| formula | symmetry | case | theory | result |
|---|---|---|---|---|
| RuRh5(100) slab | C2/m | 11.3-Å-thick slab | PBEsol | mean nearest-neighbor separation 2.617 Å; film thickness t from the outermost nuclear positions 9.264 Å; min. internuclear distance 2.595 Å |
| PtS2 (platinum disulphide) | P-3m1 | 2D sheet, 1-layer-thick film | PBE+D3(BJ) | mean nearest-neighbor separation 2.393 Å; separation of the outermost nuclei along the surface normal 2.492 Å; a-axis lattice constant 3.539 Å |
| ordered In0.5Ga0.5S | P-3m1 | 2D sheet, layer count 3 | PBE+D3(BJ) | mean nearest-neighbor separation 2.446 Å; separation of the outermost nuclei along the surface normal 20.81 Å; average layer spacing d_avg 7.934 Å |
| B27 titanium monosilicide(001) slab | - | 9.9-Å-thick slab | PBEsol | mean nearest-neighbor separation 2.449 Å; film thickness t from the outermost nuclear positions 9.121 Å; min. internuclear distance 2.367 Å |
| α-LiGaO2 | R-3m | (11-20) surface, 7.3 Å film | PBEsol | mean nearest-neighbor separation 1.929 Å; film thickness t from the outermost nuclear positions 5.819 Å; min. internuclear distance 1.832 Å |
| ZnSiN2 | R-3m | (11-20) surface, 8.5 Å film | PBEsol | mean nearest-neighbor separation 1.847 Å; film thickness t from the outermost nuclear positions 7.764 Å; min. internuclear distance 1.735 Å |
| Sn2GeSiO8(100) slab | Cmm2 | 9.6-Å-thick slab | PBEsol | mean nearest-neighbor separation 1.854 Å; film thickness t from the outermost nuclear positions 8.864 Å; min. internuclear distance 1.688 Å |
| WGeSi(010) slab | Cmcm | 8.1-Å-thick slab | PBE | mean nearest-neighbor separation 2.594 Å; film thickness t from the outermost nuclear positions 7.198 Å; min. internuclear distance 2.487 Å |
| rutile magnesium difluoride(001) slab | - | 13.7-Å-thick slab | PBEsol | mean nearest-neighbor separation 1.951 Å; film thickness t from the outermost nuclear positions 12.35 Å; min. internuclear distance 1.883 Å |
| TiMoN | I41md | (110) surface, 4.4 Å film | PBEsol | mean nearest-neighbor separation 1.952 Å; film thickness t from the outermost nuclear positions 2.966 Å; min. internuclear distance 1.878 Å |
| MgZn2Te3 | P3m1 | (11-20) surface, 4.4 Å film | PBE | mean nearest-neighbor separation 2.622 Å; film thickness t from the outermost nuclear positions 2.892 Å; min. internuclear distance 2.590 Å |
| Ti2CoCu(010) slab | P2_1/m | 9.0-Å-thick slab | LDA | mean nearest-neighbor separation 2.334 Å; film thickness t from the outermost nuclear positions 7.546 Å; min. internuclear distance 2.214 Å |
| Na3Ag2Cl5(010) slab | Immm | 8.3-Å-thick slab | PBEsol | mean nearest-neighbor separation 2.715 Å; film thickness t from the outermost nuclear positions 5.755 Å; min. internuclear distance 2.675 Å |
| TiO2(B) | C2/m | (110) surface, 10.7 Å film | PBEsol | mean nearest-neighbor separation 1.829 Å; film thickness t from the outermost nuclear positions 9.805 Å; min. internuclear distance 1.759 Å |
| CoAuGeSi(100) slab | Pmn2_1 | 5.4-Å-thick slab | PBEsol | mean nearest-neighbor separation 2.325 Å; film thickness t from the outermost nuclear positions 3.924 Å; min. internuclear distance 2.213 Å |
| B2 muriate of potash(110) slab | Pm-3m | 16.3-Å-thick slab | PBE | mean nearest-neighbor separation 3.294 Å; film thickness t from the outermost nuclear positions 13.57 Å; min. internuclear distance 3.258 Å |